First-principles data

## CF3CH(CF2)OH⁺ + F + 2e⁻ channel in electron ionization of gaseous (CF3)2CHOH, parent molecule: hexafluoroisopropanol
r2SCAN-D4//ωB97X-D3(BJ) results
thermodynamic threshold (T = 0 K): 13.52 eV

## bare W(110) surface, full inhibitor layer of CF3COOH (bound by CF3COOH → C2OF3* + O* + ½ H2), 1.48 nm² periodic slab, molecular surface concentration 3.4 nm⁻²
r2SCAN+rVV10 results
remark: the first product reacted further
diameter of the largest gap after removing the most weakly bound molecule: 2.7 angstrom
fractional surface coverage by the molecules' van der Waals spheres: 0.82
largest opening diameter: 2.6 angstrom
mean height of the topmost atoms of the molecules above the surface: 3.8 angstrom

## a-InGaZnO (In:Ga:Zn = 1:2:1), Ga atom (neighbours O at 1.83, 1.84, 1.93, 1.96 and 2.20 Å; nearest metal Ga at 3.01 Å; 2.26 Å from the defect) at interstitial H (charge +1; as a hydroxyl; nearest metals Ga at 2.3 Å, Zn at 2.4 Å, Ga at 2.5 Å, Zn at 2.7 Å and Ga at 2.9 Å)
r2SCAN ΔSCF results
remark: not checked against measurements; a learned potential made the glass; without the cell's charged background, about 0.2 eV higher per unit of positive charge
Ga 2p core-level shift (CLS) from the mean Ga binding energy in the pristine film: 0.20 eV

## Cl in place of one Si atom in the top plane of the Si-terminated PtSi(011) surface, axes b < a < c, Cl relaxes off the site
rev-vdW-DF2 results
remark: this method missed its lab check on pure metals; metastable, as the impurity lies lower away from the site
substitutional formation energy E_f (μ_Cl from gaseous HCl minus 1/2 H2, μ_Si from bulk solid Si): -0.05 eV
energy of the impurity at this site relative to the same kind of site 5.1 Å deep (negative means more stable here): -3.07 eV

## initially bare amorphous HfO2 slab with 5.0 O/nm² removed and 2 F added in place of each, 1.20 nm² supercell
r2SCAN+rVV10 results
remark: a rebuilt layer, which a real surface needn't reach; one patch of a glass that a learned potential made
highest occupied state of the slab's upper half relative to the vacuum level: -7.78 eV
conduction band minimum of the slab's upper half relative to vacuum: -3.36 eV

## diamond cubic Si (Fd-3m), substitutional Ge complexed with interstitial F, q = +1
r2SCAN meta-GGA results
remark: such values missed their lab check; one k-point can split like atoms by about 0.3 eV; the frozen core may make Si's shifts 10 to 20% too large
initial-state EB(defective) − EB(pristine) for Si 2p, averaged over 2 atoms 4.0 Å from the defect center: 0.34 eV
initial-state Si 2p core-level binding energy shift relative to the pristine crystal, averaged over 2 atoms at 4.6 Å from the defect center (lower value of 2 inequivalent site types at that distance): 0.26 eV
initial-state ΔEB(Si 2p) w.r.t. perfect crystal (one atom at r = 4.6 Å from defect center, higher-valued of 2 site types at this r): 0.34 eV
initial-state EB(defective) − EB(pristine) for Si 2p, averaged over 2 atoms 4.9 Å from the defect center: 0.22 eV
Si 2p binding energy shift from the defect-free crystal in the initial-state approximation, for one atom 5.3 Å from the defect centre (lower value of 2 site types at this distance): 0.16 eV
initial-state ΔEB(Si 2p) w.r.t. perfect crystal (one atom at r = 5.3 Å from defect center, higher-valued of 2 site types at this r): 0.34 eV

## the reaction Rh(EtCp)(CO)2* → Rh(CO)2* + (EtCp)* on Rh(111)
harmonic transition-state theory on r2SCAN+rVV10//rev-vdW-DF2 results
remark: the same calculation in rev-vdW-DF2 missed its lab check on barriers; it probably has a faster way to split; DFT didn't follow the whole path; the slab's lower magnetic state isn't used
log₁₀ of the forward rate constant kf (s⁻¹) at 200 °C: 11.5
log₁₀ of the forward rate constant kf (s⁻¹) at 300 °C: 11.7
log₁₀ of the forward rate constant kf (s⁻¹) at 400 °C: 11.9
lg(k_rev/s⁻¹) at 300 °C, site-normalised, unit coverages: 3.5
log10 of the reactive sticking coefficient at 300 °C: 0.0

## O-vacancy defect in an a-In-Ga-O film composition of In:Ga = 1:2 (atomic)
HSE06 (relaxed in HSE06) results
remark: a learned potential made the glass; not checked against measurements; only 15 of 32 sites gave a value; in r2SCAN it would probably ionise first at most sites; a larger cell would probably lower r2SCAN's barrier at most sites
site-to-site standard deviation of the minimum single-hop vacancy migration barrier, q = 0: 0.60 eV

## α-cristobalite SiO2(101) with 4.9 single silanols per nm², surface O atom (bonded to Si, and to Hf of the adsorbate; 0.3 Å below the adsorbate-free surface's top heavy atom) beside the adsorbed product of the step O-Hf(NEtMe)3* + H → O-Hf(NEtMe)2* + HNEtMe (earlier: Hf(NEtMe)4 binds at O-H and loses NEtMe as HNEtMe), coverage 0.61 per nm²
r2SCAN ΔSCF on r2SCAN+rVV10 geometries results
remark: its lab check passed, but had no case like this; the product may have lower forms
EB(O 1s) (adsorbate-free surface E_vac = 0, calibrated to one experimental line): 536.28 eV
O 1s CLS relative to the substrate component: -1.70 eV
initial-state contribution to the substrate-referenced oxygen 1s binding-energy shift: -0.95 eV
final-state term of ΔEB(O 1s) relative to the substrate peak: -0.75 eV

## amorphous InGaZnO4, O atom (bonded to 1 In, 1 Ga and 1 Zn; 2.80 Å from the defect) at an O vacancy holding two H (charge 0; as two H on metals; the missing O was bonded to 2 In, 1 Ga and 1 Zn; nearest metals In at 2.1 Å, Zn at 2.2 Å, Ga at 2.3 Å, In at 2.6 Å and Zn at 3.0 Å)
r2SCAN meta-GGA results
remark: such values missed their lab check; a learned potential made the glass
nuclear quadrupole coupling constant C_Q of ¹⁷O: 4.77 MHz
ηQ: 0.66

## strontium-doped ZrO2, antipolar orthorhombic phase (Pbca), 3.12% of cation sites doped, 1.56% of oxygen sites vacant as compensation, polar-phase (001) in-plane lattice, ε∥ = 0%, this phase in its lowest-energy epitaxial orientation, single quasirandom Zr31SrO63 supercell
r2SCAN+rVV10 results
average QTAIM atomic charge of Sr: 1.60 e
average QTAIM atomic charge of Zr: 2.69 e
average QTAIM atomic charge of O: -1.35 e

## gas-phase dissociative ionization e⁻ + InMe2(tBu) → InMe(tBu)⁺ + CH3 + 2 e⁻
ωB97M-V//ωB97X-D3(BJ) results
remark: not checked against measurements
thermodynamic threshold (T = 0 K): 8.34 eV

## hcp Ru(0001) – CsCl-type RhAl(110) heterointerface, layers bottom-up, 15:8 surface cells, max. strain 1.9%, close-packed directions parallel
DFT (PBEsol) results
remark: the same calculation in r2SCAN missed its lab check; an idealized interface
Wad of the Ru/RhAl interface with Ru below: 4.26 J/m2

## hydroxyl-terminated α-Al2O3(0001) at a bridging OH coverage of 15.3 nm⁻², N atom (in C10H24MoN3; bonded to C and Mo; accepting an H bond from O; one of 2 alike) of the adsorbed product of the step O-H* + Mo(NtBu)2(NMe2)2 → O-Mo(NtBu)2(NMe2)* + HNMe2, at a coverage of 0.73/nm²
PBEsol ΔSCF on r2SCAN+rVV10 geometries results
remark: not checked against measurements; the product may have lower forms
core-level N 1s binding-energy shift (relative to N bonded to C and Mo in gaseous Mo(NtBu)2(NMe2)2): -0.53 eV

## amorphous In-Ga-Zn oxide (In:Ga:Zn = 1:3:6), O atom (bonded to 2 In and 2 Zn; 3.69 Å from the defect) at interstitial H (charge -1; as H on metal; nearest metals Zn at 1.6 Å, Zn at 1.6 Å, In at 2.7 Å, Zn at 3.1 Å and Zn at 3.2 Å)
HSE06 on r2SCAN geometries results
remark: such values missed their lab check; a learned potential made the glass; usually not the lowest form at this charge; includes a lasting rearrangement of the glass
nuclear quadrupole coupling constant C_Q of ¹⁷O: -3.53 MHz

## Al2CaZn2 (I4/mmm)
LAK results
remark: not checked against measurements
(ρ₀λ)_a, constant mean free path: 11.4 ×10⁻¹⁶ Ω m²
c-axis ρ₀λ figure of merit in the constant-mean-free-path approximation: 12.6 ×10⁻¹⁶ Ω m²
direction-averaged ρ₀λ product (constant mean free path approximation): 11.7 ×10⁻¹⁶ Ω m²